{"compound": "LiGaZrSn₂Ta₂O₁₃", "space_group": "C222₁, no. 20", "system": "interstitial H atom", "method": "derived from the study of a defect (r2SCAN, against HSE06's band edges), and from the study of self-trapping (r2SCAN, with the carrier's self-interaction removed)", "hole-to-proton replacement energy [eV]": -1.65}
{"compound": "rutile HfO₂", "method": "derived from the study of a defect (r2SCAN, against HSE06's band edges), and from the study of self-trapping (r2SCAN, with the carrier's self-interaction removed)", "hole-to-proton replacement energy [eV]": -1.54}
{"compound": "LTA-type zeolite SiO₂", "method": "derived from the study of a defect (r2SCAN, against HSE06's band edges), and from the study of self-trapping (r2SCAN, with the carrier's self-interaction removed)", "hole-to-proton replacement energy [eV]": -0.86}
{"compound": "Cs₂GaAlTi₂O₈", "space_group": "P2₁, no. 4", "method": "derived from the study of a defect (r2SCAN, against HSE06's band edges), and from the study of self-trapping (r2SCAN, with the carrier's self-interaction removed)", "hole-to-proton replacement energy [eV]": -1.60}
{"compound": "scheelite-type BaWO₄", "space_group": "I4₁/a, no. 88", "method": "derived from the study of a defect (r2SCAN, against HSE06's band edges), and from the study of self-trapping (r2SCAN, with the carrier's self-interaction removed)", "hole-to-proton replacement energy [eV]": -1.35}
{"compound": "CaIn₂O₄", "space_group": "Fd3̄m, no. 227", "method": "derived from the study of a defect (r2SCAN, against HSE06's band edges), and from the study of self-trapping (r2SCAN, with the carrier's self-interaction removed)", "hole-to-proton replacement energy [eV]": -1.17}
{"compound": "BaTa₂O₆", "space_group": "P3̄1m, no. 162", "method": "derived from the study of a defect (r2SCAN, against HSE06's band edges), and from the study of self-trapping (r2SCAN, with the carrier's self-interaction removed)", "hole-to-proton replacement energy [eV]": -1.55}
{"compound": "β-Li3TaO4", "space_group": "C2/c", "method": "derived from the study of a defect (r2SCAN, against HSE06's band edges), and from the study of self-trapping (r2SCAN, with the carrier's self-interaction removed)", "hole-to-proton replacement energy [eV]": -1.29}
{"compound": "Ba2Bi2O5", "space_group": "P21/c", "method": "derived from the study of a defect (r2SCAN, against HSE06's band edges), and from the study of self-trapping (r2SCAN, with the carrier's self-interaction removed)", "hole-to-proton replacement energy [eV]": -1.06}
{"compound": "SrSc₂O₄", "space_group": "Cmcm, no. 63", "method": "derived from the study of a defect (r2SCAN, against HSE06's band edges), and from the study of self-trapping (r2SCAN, with the carrier's self-interaction removed)", "hole-to-proton replacement energy [eV]": -1.63}
{"compound": "SrTi₃O₇", "space_group": "Cm, no. 8", "system": "interstitial H atom", "method": "derived from the study of a defect (r2SCAN, against HSE06's band edges), and from the study of self-trapping (r2SCAN, with the carrier's self-interaction removed)", "hole-to-proton replacement energy [eV]": -1.86}
{"compound": "ZrNb2O7", "space_group": "C2/c", "method": "derived from the study of a defect (r2SCAN, against HSE06's band edges), and from the study of self-trapping (r2SCAN, with the carrier's self-interaction removed)", "hole-to-proton replacement energy [eV]": -2.03}
{"compound": "Ga₂Ge₂O₇", "space_group": "C2/c, no. 15", "method": "derived from the study of a defect (r2SCAN, against HSE06's band edges), and from the study of self-trapping (r2SCAN, with the carrier's self-interaction removed)", "hole-to-proton replacement energy [eV]": -1.79}
{"compound": "monoclinic Ba₂TiO₄", "method": "derived from the study of a defect (r2SCAN, against HSE06's band edges), and from the study of self-trapping (r2SCAN, with the carrier's self-interaction removed)", "hole-to-proton replacement energy [eV]": -1.44}
{"compound": "BaTi₂O₅", "space_group": "C2, no. 5", "method": "derived from the study of a defect (r2SCAN, against HSE06's band edges), and from the study of self-trapping (r2SCAN, with the carrier's self-interaction removed)", "hole-to-proton replacement energy [eV]": -1.41}
{"compound": "Al2Mo3O12", "space_group": "Pbcn", "method": "derived from the study of a defect (r2SCAN, against HSE06's band edges), and from the study of self-trapping (r2SCAN, with the carrier's self-interaction removed)", "hole-to-proton replacement energy [eV]": -1.75}